Computed values

gaseous ZnCl(NC4H8), name: chloro(pyrrolidino)zinc
functional: B2GP-PLYP-D3(BJ)//ωB97X-D3(BJ)
remark: not checked against measurements
vertical IE: 8.02 eV
first adiabatic ionization energy: 7.60 eV
AEA: 0.56 eV
vertical electron detachment energy of the anion: 1.79 eV

Al$_3$Pt$_5$ (space group No. 55), r2SCAN cell and atomic positions, with b > a > c
functional: r2SCAN meta-GGA
ballistic conductance per unit area across the (001) plane: 0.342 ×10¹⁵ S/m²
ballistic conductance per unit area across the (100) plane: 0.313 ×10¹⁵ S/m²
ballistic conductance per unit area across the (010) plane: 0.443 ×10¹⁵ S/m²
ballistic conductance per unit area across the (110) plane: 0.353 ×10¹⁵ S/m²
ballistic conductance per unit area across the (101) plane: 0.334 ×10¹⁵ S/m²
ballistic conductance per unit area across the (011) plane: 0.367 ×10¹⁵ S/m²

monoclinic hafnia (space group No. 14), Ta substitutional on Hf, charge 0, spin 1/2, about C1 symmetry, nucleus: Hf with 7 O at 2.04 to 2.24 Å, 3.42 Å from the atom with the most spin
functional: r2SCAN on HSE06 geometries
remark: hardly checked against measurements for such a metal; the isotropic part lacks core polarization
Hf-177 isotropic HFCC: 22.8 MHz
¹⁷⁷Hf dipolar HFC A$_{dip}$ (A∥ = A$_{iso}$ + 2A_dip): -0.37 MHz

dissociation of adsorbed RhCl(PF3)2 to adsorbed RhCl(PF3) and PF3 on the Rh(111) surface with C2H5 preadsorbed at a coverage of 5.1 nm⁻², 1.57 nm² cell
functional: harmonic transition-state theory on rev-vdW-DF2
remark: this method missed its lab check on clean surfaces' barriers; may be too fast, as any rise to the separated fragments isn't counted
log10 k$_{fwd}$ (s⁻¹) at 200 °C: 10.6
log10 k$_{fwd}$ (s⁻¹) at 300 °C: 11.0
log10 k$_{fwd}$ (s⁻¹) at 400 °C: 11.2
decadic logarithm of the reactive sticking coefficient at 300 °C in the absence of blocking by the layer: 0.0